First-principles data

CCHCHCHCCHC/Rh(111) adsorption system by rev-vdW-DF2 -> Bader charge on the adsorbate (net) -0.79 e, adsorption-induced work function shift Δφ for a surface area of 1.01 nm² per adsorbate -0.88 eV, highest harmonic vibrational frequency of the adsorbate 3075 cm-1
reaction P(NH2)2(g) + e⁻ → P(NH2)(g) + NH2⁺(g) + 2e⁻ by CCSD(T)//ωB97X-D3(BJ) (remark: not checked against measurements; a ground state's spin is unsure) -> reaction threshold energy from thermochemistry at 0 K 14.39 eV
alpha-Ga2O3, sodium dopant on a gallium site (Na_Ga), net charge -2 per defect, number density 1 x 10^20/cm^3, scattering by free charge carriers excluded by HSE06 (partly with r2SCAN force constants) + T-matrix and Boltzmann transport (remark: the same calculation in r2SCAN missed its lab check on dopants that give free carriers; the defect's scattering is probably a little low) -> average inverse relaxation time for phonon-defect scattering at 1.5 THz 0.81 ns⁻¹, average inverse relaxation time for phonon-defect scattering at 2 THz 2.3 ns⁻¹, average inverse relaxation time for phonon-defect scattering at 3 THz 15 ns⁻¹, average inverse relaxation time for phonon-defect scattering at 4 THz 51 ns⁻¹, average inverse relaxation time for phonon-defect scattering at 6 THz 77 ns⁻¹, average inverse relaxation time for phonon-defect scattering at 8 THz 120 ns⁻¹
fragmentation of an isolated Si(CF3)2 molecule into Si(CF3)⁻ and CF3 upon electron attachment by CCSD(T)//ωB97X-D3(BJ) (remark: not checked against measurements) -> reaction threshold energy from thermochemistry at 0 K 1.08 eV
amorphous indium gallium zinc oxide with an atomic ratio of In:Ga:Zn = 1:1:4, random atom, no defects by HSE06 ΔSCF on r2SCAN geometries (remark: not checked against measurements; a learned potential made the glass) -> Ga 2p core-level shift (CLS) averaged over 8 sites and referenced to the mean Ga binding energy in the defect-free film 0.04 eV, minimum ΔEB(Ga 2p) over 8 sites, referenced to the mean for Ga in the defect-free film -0.25 eV, highest Ga 2p core-level shift among 8 sites, relative to the mean Ga 2p binding energy of the defect-free film 0.47 eV, 1σ spread of the Ga 2p core-level binding-energy shift over 8 sites 0.23 eV, In 3d core-level shift (CLS) averaged over 8 sites and referenced to the mean In binding energy in the defect-free film -0.01 eV, minimum ΔEB(In 3d) over 8 sites, referenced to the mean for In in the defect-free film -0.32 eV
amorphous SiO2 terminated with free OH groups at 1.4 per nm², etch step (*O)3Si(OH) + HCl(g) → (*O)3SiCl + H2O(g) (HCl replacing OH), initial coordination shell of the reacting Si: 4 O at 1.62, 1.64, 1.64 and 1.66 Å, scissile bond 1.62 Å, supercell area 1.45 nm² by RPBE//r2SCAN+rVV10 (remark: not checked against measurements; one patch of a glass that a learned potential made; one site of one small amorphous model; the surface is metastable, as it has a lower form) -> binding energy of the reactant to the surface (negative if bound) -0.07 eV
hydrogenated amorphous silicon, with 10% H (modelled as H12Si108), reaction Si-Si + HF → Si-F + H-Si of one molecule with one Si-Si bond, at one 2.45 Å bond picked for a low transition state, with the attacked Si bonded to 4 Si, and the leaving Si to 4 Si at angles of 102°, 114° and 118° to the bond by r2SCAN+rVV10 (remark: this method missed its lab check on reaction energies; a learned potential made the glass; some cells of the glass have a lower form) -> Gibbs free energy of reaction at 25 °C with each gas at 1 bar -0.38 eV, Gibbs free energy of reaction at 400 °C with each gas at 1 bar 0.19 eV, Gibbs free energy of reaction at 900 °C with each gas at 1 bar 0.92 eV
hydrolytic Si–O bond cleavage in the tin silicate cluster Si(OH)3-OSn(OH)3 with aqueous H3O⁺ as the acid, with 3 extra explicit water molecules and 1 M etchant, via an associative route by ωB97M-V/SMD//B3LYP-D4 (remark: this method missed its lab check; includes the metal's uptake of water; the metal may hold too few waters; forms with a further bridge, which can be much lower, were left out) -> ΔGPC relative to isolated reactants (T = 25 °C) -25.4 kJ/mol
a-InGaZnO4 at a low density of 4.75 g/cm³, Ga atom (bonded to 4 O and 1 H; to 5 O without the defect; 2.16 Å from the defect) at an O vacancy holding one H (charge -1; as H on metal; the missing O was bonded to 1 In, 2 Ga and 1 Zn; nearest metals Ga at 1.9 Å, Ga at 2.2 Å, In at 2.3 Å, Ga at 2.9 Å and Zn at 3.0 Å) by LAK on r2SCAN geometries (remark: such values missed their lab check; a learned potential made the glass; metals trap two of the electrons, and in HSE06 such forms are almost never as stable as charge +1) -> nuclear quadrupole coupling constant C_Q of ⁷¹Ga -25.2 MHz
β-Si3N4(0001) with 6.0 F and 6.0 NH per nm², band of the antisymmetric Si-N stretch of NH bonded to two Si (mixed with the bend of NH bonded to two Si; motion of the slab's own bonds; 9 modes per cell), in-plane cell area of 1.5 nm² by PBEsol -> ⟨d⟩ of the stretching bonds 1.702 Å
Sr/Hf co-substituted wurtzite GaN with cation-site fractions of 12.5% Sr and 12.5% Hf, stress-free, Ga36Sr6Hf6N48 SQS supercell, one configuration, monodomain by HSE06 (remark: the same calculation in r2SCAN+rVV10 missed its lab check) -> d33 5.6 pm/V, d31 -2.6 pm/V, d15 -3.8 pm/V, clamped-film piezoelectric coefficient d33,f along c 3.58 pm/V
bare Ru(0001) surface, reaction HfCp(NMe2)3 → C11H22HfN3* + H* (by C-H scission; HfCp(NMe2)3 = (cyclopentadienyl)tris(dimethylamido)hafnium) at a full inhibitor layer of 1,2,4-triazole (bound by triazole → C2H3N3*; 3.8 per nm²), A = 1.57 nm² per cell by rev-vdW-DF2//r2SCAN+rVV10 (remark: not checked against measurements) -> TS energy relative to separated reactants 0.45 eV, activation barrier from the adsorbed state 1.22 eV, inhibitor-induced shift in transition-state energy (inhibited minus uninhibited surface, each at its best site) 2.79 eV, reaction energy to the adsorbed products, relative to the separated reactants 0.27 eV
AuAl2 [Fm-3m, no. 225], aluminum antisite on the gold site (Al_Au) by PBEsol + defect scattering theory (remark: not checked against measurements; spin-orbit coupling would change it) -> specific residual resistivity (dilute limit) 2.25 μΩ cm per at.%
the gas-phase dissociative ionization e⁻ + InMe2(SMe) → InMe2 + SMe⁺ + 2 e⁻ by B2GP-PLYP-D3(BJ)//ωB97X-D3(BJ) (remark: not checked against measurements) -> reaction threshold energy from thermochemistry at 0 K 12.26 eV
bare Cu(111) surface, reaction AlMe2(OiPr) → C5H12AlO* + H* (by C-H scission; AlMe2(OiPr) = isopropoxodimethylaluminium) at a full inhibitor layer of butanethiol (bound by BuSH → C4H9S* + ½ H2; 6.1 per nm²), less one molecule per cell,, at a gas pressure of 10 Pa, in a 1.48 nm² simulation cell by transition-state theory on rev-vdW-DF2//r2SCAN+rVV10 (remark: not checked against measurements; an unconfirmed saddle; the inhibitors move aside, over an unknown barrier; with estimated vibrations) -> base-10 logarithm of the unimolecular rate constant from the adsorbed state in s⁻¹ at 250 °C -0.1
reaction of gaseous Ta(CH3)3Cl2 with 9/4 SiH3CH3(g) to give solid TaSi2, 1/4 SiCl2(g), 21/4 CH4(g) and 3/2 HCl(g) by rev-vdW-DF2 (remark: this method missed its lab check, putting depositions too far uphill) -> ZPE-uncorrected reaction energy (electronic energies only) -3.27 eV, Gibbs free energy of reaction at 200 °C and 1 bar partial pressure of each gas -4.76 eV, Gibbs free energy of reaction at 300 °C and 1 bar partial pressure of each gas -5.12 eV, Gibbs free energy of reaction at 400 °C and 1 bar partial pressure of each gas -5.47 eV
H-terminated Si(111) with one H per top-layer Si atom, reaction Si-H* + MoO2Cl2 → Si-MoO2Cl* + HCl (ligand exchange on a hydrogen-ended surface), A = 1.15 nm² per surface cell by transition-state theory on HSE06-D3(BJ)//r2SCAN+rVV10 with a ωB97M-V cluster correction (remark: not checked against measurements) -> common logarithm of the rate constant in s⁻¹ for the adsorbed reactant to cross the barrier at 300 °C -0.9, common logarithm of the rate constant in s⁻¹ for the adsorbed reactant to cross the barrier at 400 °C 1.1
amorphous WO3 with 4.1 OH/nm² (model of the native oxide on W), reaction O-[C3H9Si]* + HfCl4 → O-HfCl3* + [C3H9Si]Cl at a full inhibitor layer of (dimethylamino)trimethylsilane (bound by SiMe3(NMe2) + H* → SiC3H9* + C2H7N; 2.7 per nm²), less one molecule per cell,, at a gas pressure of 10 Pa, in a 1.46 nm² simulation cell by transition-state theory on optB88-vdW//r2SCAN+rVV10 (remark: not checked against measurements; one patch of a glass that a learned potential made; with estimated vibrations) -> base-10 logarithm of the unimolecular rate constant from the adsorbed state in s⁻¹ at 250 °C -6.3
Al single atom on freestanding 1H-MoS2 (monolayer) with a 21.8° tilt grain boundary of 5-7 dislocation cores and S-S bonds by HSE06+rVV10 on r2SCAN+rVV10 geometries (remark: not checked against measurements; the highest hop lies on one face, not in the crossing; leaving the opening costs more) -> permeation barrier across the sheet, referenced to the lowest-energy site 1.78 eV
CH3CHCH2(ads) on Si-terminated TiSi2(111), C54 phase by detailed balance with unit sticking on optB88-vdW//rev-vdW-DF2 (remark: the same calculation in rev-vdW-DF2 missed its lab check on binding energies) -> common logarithm of the desorption rate coefficient k_des in s⁻¹ at 200 °C 10.7, common logarithm of the desorption rate coefficient k_des in s⁻¹ at 300 °C 12.0, common logarithm of the desorption rate coefficient k_des in s⁻¹ at 400 °C 12.8
4H-SiC [P63mc, no. 186], defect pair of the oxygen interstitial and a carbon interstitial (O_i–C_i), 4H, q = +1, S = 1/2, approx. Cs point group by DD-PBE0 on HSE06 geometries -> net unpaired spin on all carbon atoms combined 0.77 electrons, net unpaired spin on all oxygen atoms combined 0.01 electrons, net unpaired spin on all silicon atoms combined 0.23 electrons
the aqueous cleavage of the B-N bond of B(OH)2-NHSiH3 (a cluster model of SiBN) by water (helped by H3PO4), 3 further explicit waters, etchant at 1 mol/L, associative path by LC-ωPBE-D3(BJ)/SMD//B3LYP-D4 (remark: this method missed its lab check; the change with temperature is unreliable) -> per-bond log10 TST rate (rate in s⁻¹) for 1 M etchant at T = 80 °C 2.2, per-bond log10 TST rate (rate in s⁻¹) for 1 M etchant at T = 160 °C 2.4
a-HfO2 (6.7 OH/nm²), surface O atom (bonded to Hf, and to C of the adsorbate; accepting an H bond from O; 1.7 Å below the adsorbate-free surface's top heavy atom) beside intact adsorbed CF3COOH, surface coverage 0.84 nm⁻² by HSE06 ΔSCF on r2SCAN+rVV10 geometries (remark: its lab check passed, but had no case like this; one small patch, and a learned potential made the glass; at best metastable, as a reacted form is lower; a bond of the surface opens) -> O 1s BE (vs. E_vac of the adsorbate-free surface, one-point calibration to experiment) 536.13 eV, O 1s relative binding energy (substrate line set to zero) 1.79 eV
wurtzite AlN with 16.7% Lu on the cation sublattice, biaxially strained (+1%) (0001) film, single Al40Lu8N48 SQS, coherent polarization reversal through the layered hexagonal phase by HSE06 on r2SCAN+rVV10 geometries (remark: not checked against measurements) -> energy barrier for polarization reversal 320.3 meV per formula unit
gas-phase reaction HfEt(NMe2)3 → Hf(NMe2)3 + Et by ωB97M-V//PBE0-D3(BJ) (remark: not checked against measurements) -> ΔH_diss(298 K) of the bond 315.4 kJ/mol, ΔrG (298 K, 1 bar) 261 kJ/mol, ΔrG (500 K, 1 bar) 223 kJ/mol, ΔrG (700 K, 1 bar) 186 kJ/mol
tetragonal rutile SnO2, carbon interstitial (C_i) by r2SCAN with HSE06 band edges + a hydrogenic model with r2SCAN's band mass (remark: a lower state may be missing; the host's gap may be too narrow) -> (1+/0) thermodynamic transition level above the valence band edge 2.83 eV, (1+/0) thermodynamic transition level below the conduction band edge 0.02 eV
the gas-phase reaction TiCp(NMe2)3 → TiCpH(NMe2)2 + MeN=CH2 by transition-state theory on r2SCAN-D4//PBE0-D3(BJ) (remark: not checked against measurements) -> log10(k∞/s⁻¹) at 200 °C -10.9, log10(k∞/s⁻¹) at 300 °C -6.9, log10(k∞/s⁻¹) at 400 °C -4.0
SiO2/Si0.5Ge0.5(001) strained to Si, Si atom (bonded to 1 O at 1.64 Å, 2 Si at 2.31 to 2.33 Å and 1 Ge at 2.37 Å; 2.4 Å into the Si0.5Ge0.5 from the interface) in a stack by HSE06 ΔSCF (remark: atoms' shifts narrowly missed their lab check; one small model of the interface; the alloy is an ordered stand-in; the frozen core made Si's shifts 12% too large in test molecules) -> ΔBE(Si 2p) vs. the Si0.5Ge0.5 interior mean 0.50 eV
aqueous cleavage of the Si-O bond of Si(OPO(OH)2)(OSiH3)2-OSiH3 (a cluster model of SiO2) by water (helped by H3PO4), with 3 extra explicit water molecules and 1 M etchant, via an associative route by B3LYP-D4/C-PCM (remark: this method missed its lab check) -> free-energy increase ΔG at 25 °C between the two states identified by ωB97M-V as setting the barrier 67.0 kJ/mol
the Si adatom on Si-terminated CuAl2-type Ta2Si(211), top atoms shifted to the lowest form found in the cut's own cell by PBEsol + transition-state theory with r2SCAN vibrations (remark: the same calculation in r2SCAN missed its lab check on pure metals' adatoms; a lower path may exist; this form of the face wouldn't be stable in equilibrium) -> log10 D_defect (cm²/s) at 300 °C, ⊥ [-111] -17.1
SrTiO3–SrZrO3 perovskite superlattice with (111) orientation, alternating 1 and 1 cation layers, zero stress, space group P21/c, pseudocubic axes with a ≤ b ≤ c by LDA (remark: not checked against measurements) -> a 3.950 Å, b 3.961 Å, lattice parameter c 3.961 Å, unit-cell volume per formula unit (V/Z) 61.98 Å3, mean angle subtended at a shared anion by adjacent octahedral cations 160.9 deg, largest absolute difference between a cell angle and 90° 0.1 deg
anatase TiO2 co-doped with 1 Ba and 2 Ta on Ti sites per 16 formula units, most stable configuration found, fully relaxed cell, P1 symmetry by r2SCAN+rVV10 (remark: not checked against measurements) -> average Ti bond length 1.931 Å, effective coordination number (ECoN) of Ti 5.5, average Ta bond length 1.976 Å, effective coordination number (ECoN) of Ta 5.8, average Ba bond length 2.521 Å, effective coordination number (ECoN) of Ba 5.9